Q: What does HSE06 give for substitutional cadmium on the zinc site (Cd_Zn) in tetragonal spinel ZnV2O4 (1 in 4) (remark: not the ground state; doubtful: it includes the strain energy of another functional's geometry)?
A: The substitution energy is 1.01 eV.

Q: What does BEEF-vdW give for Au substituting for Ni in L12 Ni3Fe (Pm-3m) (1 in 24) (remark: doubtful: it includes the strain energy of another functional's geometry)?
A: The substitution energy is 0.84 eV.

Q: What does PBEsol give for substitutional arsenic on the tungsten site (AsW) in D019 WIr3 (1 in 6)?
A: The substitution energy is 2.18 eV.

Task: estimate the r2SCAN result for Bi substituting for S (next to 1 Li) in Li2ThTl2S4 (C2/m) (1 in 16).
Answer: substitution energy 3.60 eV

Q: What does HSE06 give for Ge substituting for As (next to 2 As and 8 V) in V5As3 (C2/c) (1 in 12)?
A: The substitution energy is -0.27 eV.

Task: estimate the r2SCAN+rVV10 result for substitutional potassium on the strontium site (KSr) in orthorhombic perovskite SrHfO3 (Pnma, No. 62) (1 in 8).
Answer: substitution energy 5.00 eV

Task: estimate the PET-OMat-S (machine-learned potential) result for substitutional selenium on the antimony site (SeSb) (next to 3 Al, 1 In and 2 Sb) in In2AlSb3 (P1, No. 1) (1 in 18).
Answer: substitution energy -0.28 eV

Q: What does r2SCAN give for V substituting for P (site 1 of 5) in BeP2 (C2/c) (1 in 16)?
A: The substitution energy is 3.05 eV.

Q: What does PBEsol give for Pb substituting for In in Sc4InSe6 (P21/m) (1 in 4)?
A: The substitution energy is -0.20 eV.

Task: estimate the r2SCAN result for Cl substituting for Se in Al2TeSe4 (I4/m) (1 in 16).
Answer: substitution energy -0.03 eV

Q: What does PBEsol give for substitutional zinc on the gold site (ZnAu) in Au2AgIn2Sn (P-4m2, No. 115) (1 in 8)?
A: The substitution energy is 0.57 eV.

Q: What does r2SCAN give for substitutional manganese on the iron site (MnFe) in CaFeSbO5 (C2/c, No. 15) (1 in 4)?
A: The substitution energy is -0.41 eV.

Task: estimate the r2SCAN result for substitutional bismuth on the tin site (BiSn) (next to 2 S and 4 Se) in Pb4Sn2S3Se3 (P1, No. 1) (1 in 4) (remark: doubtful: it includes the strain energy of another functional's geometry).
Answer: substitution energy 0.65 eV

Q: What does LDA give for substitutional selenium on the tellurium site (SeTe) (site 1 of 2) in Y8Bi3SbTe4 (R-3m, No. 166) (1 in 8) (remark: doubtful: it includes the strain energy of another functional's geometry)?
A: The substitution energy is -0.58 eV.

Q: What does r2SCAN give for Sn substituting for Mg in Heusler MgNi2In (Fm-3m) (1 in 8) (remark: doubtful)?
A: The substitution energy is 0.21 eV.

Task: estimate the PBEsol result for substitutional calcium on the magnesium site (CaMg) in MgY3O (R-3m, No. 166) (1 in 7).
Answer: substitution energy 1.58 eV

Q: What does PBEsol give for substitutional phosphorus on the sulfur site (PS) (site 6 of 8) in CdZn7S8 (Pm, No. 6) (1 in 16)?
A: The substitution energy is 2.23 eV.

Q: What does PBEsol give for S substituting for Se in RbCo2Se2 (I4/mmm) (1 in 10)?
A: The substitution energy is -0.54 eV.

Q: What does PBEsol give for Mo substituting for Bi (site 2 of 2) in rhombohedral BaBiO3 (R-3) (1 in 6)?
A: The substitution energy is -4.48 eV.

Q: What does PBEsol give for substitutional copper on the zinc site (CuZn) in Y3Zn (P4/mmm, No. 123) (1 in 8)?
A: The substitution energy is 0.34 eV.

Task: estimate the PET-OMAD-S (machine-learned potential) result for substitutional yttrium on the scandium site (YSc) in Sc2Ir6B (Fm-3m, No. 225) (1 in 8).
Answer: substitution energy 0.53 eV

Q: What does PBEsol give for substitutional aluminum on the lead site (AlPb) (site 1 of 2) in SrCaPb2Te4 (P2/m, No. 10) (1 in 8) (remark: doubtful)?
A: The substitution energy is 1.25 eV.

Q: What does PBEsol give for substitutional cadmium on the aluminum site (CdAl) (next to 4 As) in Al4PAs3 (P-4m2, No. 115) (1 in 16)?
A: The substitution energy is 1.51 eV.

Task: estimate the r2SCAN result for Se substituting for I in NaICl2 (P63/mmc) (1 in 8).
Answer: substitution energy 1.37 eV